formula	space group	functional	result
tetragonal ZnFe2MoN	P4/mmm, no. 123	DFT-r2SCAN	avg. Bader charge (Mo) 0.72 e; avg. Bader charge (Fe) 0.51 e; avg. Bader charge (Zn) -0.15 e; avg. Bader charge (N) -1.58 e
monoclinic AgTlRbI3	P21/m, no. 11	r2SCAN+rVV10	avg. Bader charge (Rb) 0.82 e; avg. Bader charge (Tl) 0.62 e; avg. Bader charge (Ag) 0.31 e; avg. Bader charge (I) -0.58 e
monoclinic IrZr	P21/m, no. 11	DFT-r2SCAN	avg. Bader charge (Zr) 1.70 e; avg. Bader charge (Ir) -1.70 e
monoclinic YTlSi2O6	C2/c, no. 15	DFT-r2SCAN	avg. Bader charge (Tl) 0.78 e; avg. Bader charge (Y) 2.30 e; avg. Bader charge (Si) 3.32 e; avg. Bader charge (O) -1.62 e
orthorhombic CoMg4Y	Pmma, no. 51	DFT-r2SCAN	avg. Bader charge (Y) 1.26 e; avg. Bader charge (Mg) 0.80 e; avg. Bader charge (Co) -4.32 e
PtSO4	Ibam	r2SCAN+rVV10	avg. Bader charge (Pt) 1.03 e; avg. Bader charge (S) 4.01 e; avg. Bader charge (O) -1.26 e
tetragonal CoScC2	P4/nmm, no. 129	DFT-r2SCAN	avg. Bader charge (Sc) 1.74 e; avg. Bader charge (Co) 0.33 e; avg. Bader charge (C) -1.04 e
monoclinic NbCoLaCaO6	Pc, no. 7	r2SCAN+U	avg. Bader charge (Ca) 1.61 e; avg. Bader charge (La) 2.16 e; avg. Bader charge (Co) 1.42 e; avg. Bader charge (Nb) 2.81 e; avg. Bader charge (O) -1.33 e
triclinic CaAs2S4	P1, no. 1	r2SCAN+rVV10	avg. Bader charge (Ca) 1.55 e; avg. Bader charge (As) 0.84 e; avg. Bader charge (S) -0.81 e
monoclinic NiCo2La8	Cm, no. 8	DFT-r2SCAN	avg. Bader charge (La) 0.61 e; avg. Bader charge (Co) -1.64 e; avg. Bader charge (Ni) -1.60 e
MgFe2F6	Pnnm	r2SCAN+U	avg. Bader charge (Mg) 1.79 e; avg. Bader charge (Fe) 1.61 e; avg. Bader charge (F) -0.83 e
EuY2Cu2Al7	R-3m	DFT-r2SCAN	avg. Bader charge (Eu) 1.25 e; avg. Bader charge (Y) 1.41 e; avg. Bader charge (Cu) -1.61 e; avg. Bader charge (Al) -0.12 e
triclinic C12H22N10O8	P-1, no. 2	r2SCAN+rVV10	avg. Bader charge (C) 0.39 e; avg. Bader charge (H) 0.27 e; avg. Bader charge (O) -0.75 e; avg. Bader charge (N) -0.46 e
monoclinic Pm2PrCe3N6	C2/m, no. 12	DFT-r2SCAN	avg. Bader charge (Ce) 1.83 e; avg. Bader charge (Pr) 1.73 e; avg. Bader charge (Pm) 1.76 e; avg. Bader charge (N) -1.79 e
trigonal V2TiSe4S2	P3m1, no. 156	r2SCAN+rVV10	avg. Bader charge (Ti) 1.78 e; avg. Bader charge (V) 1.36 e; avg. Bader charge (Se) -0.67 e; avg. Bader charge (S) -0.91 e
Sr2Cu2S3	C2/m	DFT-r2SCAN	avg. Bader charge (Sr) 1.50 e; avg. Bader charge (Cu) 0.42 e; avg. Bader charge (S) -1.28 e
MgPd5	C2/m	DFT-r2SCAN	avg. Bader charge (Mg) 1.62 e; avg. Bader charge (Pd) -0.32 e
monoclinic Os2BiO6	C2/c, no. 15	DFT-r2SCAN	avg. Bader charge (Bi) 1.99 e; avg. Bader charge (Os) 2.16 e; avg. Bader charge (O) -1.05 e
InSb-IV	Cmcm, no. 63	r2SCAN+rVV10	avg. Bader charge (In) 0.42 e; avg. Bader charge (Sb) -0.42 e
orthorhombic Rh3Ru2Ca2B4	Fmmm, no. 69	DFT-r2SCAN	avg. Bader charge (Ca) 1.41 e; avg. Bader charge (Ru) -0.43 e; avg. Bader charge (Rh) -0.42 e; avg. Bader charge (B) -0.17 e
rhombohedral Zr6OS	R-3, no. 148	DFT-r2SCAN	avg. Bader charge (Zr) 0.57 e; avg. Bader charge (O) -1.52 e; avg. Bader charge (S) -1.90 e
Cd2Al2Se5	P21	r2SCAN+rVV10	avg. Bader charge (Cd) 0.82 e; avg. Bader charge (Al) 2.22 e; avg. Bader charge (Se) -1.22 e
cubic Rh2GaSe4	Fd-3m, no. 227	DFT-r2SCAN	avg. Bader charge (Ga) 0.80 e; avg. Bader charge (Rh) 0.35 e; avg. Bader charge (Se) -0.37 e
cubic Cs2ZnOsC6N6	Fm-3m, no. 225	DFT-r2SCAN	avg. Bader charge (Cs) 0.92 e; avg. Bader charge (Zn) 1.44 e; avg. Bader charge (Os) 1.21 e; avg. Bader charge (C) 0.77 e; avg. Bader charge (N) -1.52 e
Y3CoGe2	Pnma	DFT-r2SCAN	avg. Bader charge (Y) 1.55 e; avg. Bader charge (Co) -0.93 e; avg. Bader charge (Ge) -1.86 e
rhombohedral Zn4K3CsCl12	R32, no. 155	r2SCAN+rVV10	avg. Bader charge (Cs) 0.90 e; avg. Bader charge (K) 0.87 e; avg. Bader charge (Zn) 1.16 e; avg. Bader charge (Cl) -0.68 e
Pt5Sb2	Cmcm	DFT-r2SCAN	avg. Bader charge (Pt) -0.37 e; avg. Bader charge (Sb) 0.92 e
monoclinic MnCu2S3	C2/m, no. 12	DFT-r2SCAN	avg. Bader charge (Cu) 0.56 e; avg. Bader charge (Mn) 1.28 e; avg. Bader charge (S) -0.80 e
orthorhombic NpNaK2O5	Immm, no. 71	DFT-r2SCAN	avg. Bader charge (K) 0.85 e; avg. Bader charge (Na) 0.92 e; avg. Bader charge (Np) 2.89 e; avg. Bader charge (O) -1.10 e
monoclinic NpMnCl5	C2/c, no. 15	r2SCAN+U	avg. Bader charge (Mn) 1.44 e; avg. Bader charge (Np) 2.14 e; avg. Bader charge (Cl) -0.72 e
AgPtRhO4	Imma	DFT-r2SCAN	avg. Bader charge (Ag) 0.73 e; avg. Bader charge (Pt) 1.53 e; avg. Bader charge (Rh) 1.36 e; avg. Bader charge (O) -0.90 e
monoclinic Rb2GeOSeS	C2/m, no. 12	r2SCAN+rVV10	avg. Bader charge (Rb) 0.83 e; avg. Bader charge (Ge) 1.73 e; avg. Bader charge (O) -1.30 e; avg. Bader charge (Se) -0.99 e; avg. Bader charge (S) -1.08 e